Calculated properties

Within PBEsol+DMFT, low-temperature orthorhombic La<sub>2</sub>NiO<sub>4</sub> is found to have a long-time d-shell moment in the paramagnet (maximum over sites) of 1.837 μ_B and a largest instantaneous d-electron local moment of 1.888 μ_B.

A slab model of the (100) surface of YHfSb (~8 Å thick, indexed on the ordered crystal's axes) was studied in DFT-LDA, where its WF equals 3.92 eV.

Within CAM-B3LYP, a neutral Sn vacancy (next to 3 S and 3 Se) in TiSnSSe<sub>3</sub> (space group P3m1) (simulation box of 36 atoms) is found to have a calculated widest band gap in the vicinity of the Fermi level of 3.551 eV and a calculated energy of the lowest unoccupied state relative to the highest occupied state of 3.551 eV.

Within r2SCAN meta-GGA, Ru<sub>5</sub>Ni(10-10) surface (space group R32) (d<sub>slab</sub> = 6.6 Å) is found to have a WF of 4.46 eV.

Within PBEsol+D3(BJ), Ga2Al3P5 (space group I-4m2) is found to have a calculated widest band gap in the vicinity of the Fermi level of 1.470 eV and a calculated energy of the lowest unoccupied state relative to the highest occupied state of 1.470 eV.

Ba2Pd2SeS3 (space group Pm) was studied in GGA-PBEsol, where its calculated band-gap energy equals 0.17 eV.

Ca2Pt4Al3Si (space group P-4m2) was studied in r2SCAN meta-GGA, where its density of states within about 0.4 eV of the Fermi energy equals 0.452 states/eV per atom.

Within PBEsol+SOC, ZrNbMn2 (space group P4/mmm) is found to have a density of states within about 0.2 eV of the Fermi energy of 0.796 states/eV per atom, a largest single-site spin moment (m<sub>max</sub>) of 0.317 μ_B and a magnitude of the largest atomic orbital magnetic moment of 0.007 μ_B.

Within GGA-PBEsol, AlB<sub>2</sub>N<sub>2</sub>P(100) surface (space group I-4m2) (d<sub>slab</sub> = 7.4 Å) is found to have a surface energy per unit area of 1.57 J/m².

Within r2SCAN meta-GGA, Ba<sub>2</sub>InO<sub>3</sub>Cl(100) surface (space group P4/nmm) (d<sub>slab</sub> = 10.5 Å) is found to have a surface energy per unit area of 0.78 J/m².

Within DFT-LDA, a neutral As-on-P antisite (site 2 of 4) in Ga7P4As3 (space group Cm) (42-atom cell, from the pure elements) (remark: doubtful: it includes the strain energy of another functional's geometry) is found to have an energy of formation of 0.11 eV.

Neutral O at an interstitial site in Y<sub>2</sub>Zn<sub>5</sub>Si (space group P2<sub>1</sub>/m) (32-atom cell, chemical potentials of the pure elements) was studied in GGA-PBEsol, where its energy of formation equals -3.42 eV.

Within mBEEF, Ti<sub>2</sub>TaNbAl<sub>10</sub>Hg<sub>2</sub> (space group Pmm2) (near pair) (remark: doubtful: it includes the strain energy of another functional's geometry) is found to have a pair interaction energy (negative = attractive) of -0.777 eV.

A freestanding sheet of RuI<sub>3</sub> (space group R-3) (1L) was studied in TM, where its density of states within about 0.2 eV of the Fermi energy equals 1.429 states/eV per atom.

SrMgZnGe2 (space group F222) was studied in r2SCAN meta-GGA, where its calculated band-gap energy equals 0.00 eV.

The (100) surface of RhNi3 (space group I4/mmm) (7.1 Å film) was studied in GGA-PBEsol, where its net magnetic moment μ equals 0.75 Bohr magnetons per atom.